DFT results

NbV5 (space group P-3m1) / RPA@r2SCAN / heat of formation: 0.01 eV per atom
BaSnSb2O8 (space group C2/m) / MACE-MPA-0 (machine-learned potential) / V/N: 17.5 A^3/atom
GaSbSe3 (space group Cc) / GGA-PBEsol / Ga-site bond length averaged over the 6 nearest neighbours: 2.867 Å
Hg3Zn3SSe5 (space group P3m1), on the lattice of Hg3Cd3SSe5 / HSE06 / computed minimum direct energy gap: 0.447 eV
FeCoNi4 (space group P21/m) / BEEF-vdW / magnetic moment per atom: 1.12 μ_B/atom
AlCuS2 (space group R-3m) / B1WC / computed minimum direct energy gap: 3.319 eV [expt.: AlCuS2 (chalcopyrite, I-42d): band gap = 3.49 eV]
HfTe3 (space group P4/nmm) / SG4 / V/N: 26.6 A^3/atom
MnOsSi2 (space group P21) / LDA / magnetic moment per atom: 0.14 μ_B/atom
HAlSeO5 (space group C2/c) / mBJ / electron effective mass m*: 0.66 m0
Ti2WPt3 (space group P3m1) / GGA-PBEsol / lattice constant a: 2.798 Å / lattice constant c: 13.51 Å / density: 15.68 g/cm³ / mean nearest-neighbor separation: 2.698 Å / min. Ti–1NN distance: 2.663 Å / longest center-to-vertex distance in the Ti coordination polyhedron: 2.869 Å
Rb2LaInO4 (space group P2/m) / r²SCAN / electron effective mass m*: 0.34 m0
Tl3SeO4F (space group I4/mcm), +1.2% uniaxial strain along [001] / GGA-PBEsol / V/N: 18.4 A^3/atom
In2AsPO6 (space group R3m) / HSE06 / V/N: 15.5 A^3/atom
SiGe5O12 (space group Cm), at 1.5 GPa / rigid-ion Morse (force field) / V/N: 13.9 A^3/atom
scheelite-type BaWO4 (space group I41/a), -2% biaxial strain in the (100) plane / GGA-PBEsol / computed minimum direct energy gap: 4.623 eV
CsCuF6 (space group R-3), +1% biaxial strain in the (10-10) plane / PET-OMAD-S (machine-learned potential) / V/N: 16.8 A^3/atom
TiNBr (space group R-3m) / HSE12 / computed E_g: 1.71 eV
LiSr2AuO4 (space group P4/mmm) / SevenNet-0 (machine-learned potential) / V/N: 14.4 A^3/atom
WRu2Zn (space group P4/mmm), on the lattice of WCo2Zn / GGA-PBEsol / bulk modulus K: 451 GPa
V5W3Pd4 (space group I4mm), I4mm order with 67% unlike pairs / AM05 (remark: doubtful: it includes the strain energy of another functional's geometry) / total energy minus that of the I4mm configuration in which 50% of pairs are unlike: -38.28 meV per atom
ReNCl (space group P4/nmm) / OFR2 / near-Fermi-level density of states (DOS, window half-width ≈ 0.2 eV): 0.551 states/eV per atom / spin polarisation near the Fermi level: -5.78 % / maximum local spin moment: 0.728 μB
MnAg6Pt2 (space group Immm), spins ferromagnetic / r²SCAN / near-Fermi-level density of states (DOS, window half-width ≈ 0.4 eV): 0.262 states/eV per atom / spin polarisation near the Fermi level: 1.34 % / maximum local spin moment: 4.222 μB
Hf2CdC (space group Cmcm) / r²SCAN / density: 11.76 g/cm³ / mean nearest-neighbor separation: 2.378 Å / lattice constant a: 3.263 Å / unit-cell edge length b: 18.14 Å / lattice constant c: 4.596 Å / Cd-site bond length averaged over the 2 nearest neighbours: 2.797 Å
CoNi4 (space group R-3m), +2.4% uniaxial strain along [0001] / GGA-PBEsol / V/N: 10.5 A^3/atom